crystal; symmetry; system; method; remark; result
WTaS3Te; P1; -; MVS; -; density of states within about 0.4 eV of the Fermi level 0.398 states/eV per atom
Al8NiY2; P4/mmm; neutral Al vacancy defect (v(Al)) (site 2 of 3), 33-atom host supercell; PBEsol; -; density of states within about 0.4 eV of the Fermi level 0.331 states/eV per atom
fluorite AmO2; -; substitutional N on the O site (N(O)), site fraction 1/16; MS-PBEl; doubtful; "density of states within about 0.4 eV of the Fermi level 0.818 states/eV per atom; spin polarisation near the Fermi level 100 %"
CoRuVSi3; R3m; neutral interstitial vanadium, 24-atom host supercell; rev-vdW-DF2; -; density of states within about 0.4 eV of the Fermi level 0.498 states/eV per atom
Cu2AgI4; I-4; neutral Ag-on-Cu antisite (Ag(Cu)) (site 1 of 2), 35-atom host supercell; LDA; -; density of states within about 0.4 eV of the Fermi level 0.747 states/eV per atom
In4SnMgS8; R3m; -; MGGAC; -; density of states within about 0.4 eV of the Fermi level 0.148 states/eV per atom
SnAl2LaSi; Cmcm; -; HSE06; -; "density of states within about 0.4 eV of the Fermi level 0.513 states/eV per atom; highest zone-centre vibration of the computed cell 342.1 cm⁻¹"
Al10Mn3; P6_3/mmc; substitutional Zn on the Mn site (Zn(Mn)), site fraction 1/6; LDA; -; "density of states within about 0.4 eV of the Fermi level 0.545 states/eV per atom; spin polarisation near the Fermi level -1.23 %; largest spin moment on one atom 0.604 μB"
Ca2Pt3NiGe4; C222; Sn substituting for Ge (site 2 of 3), 1 in 12; r2SCAN; -; density of states within about 0.4 eV of the Fermi level 0.482 states/eV per atom
TaWMo3S10; Cm; -; HSE12s; -; density of states within about 0.4 eV of the Fermi level 0.180 states/eV per atom
Bi2In2Te5; P-3m1; -; rVV10; doubtful; density of states within about 0.4 eV of the Fermi level 0.410 states/eV per atom
Ti5Te8; C2/m; -; HSE06; -; density of states within about 0.4 eV of the Fermi level 0.504 states/eV per atom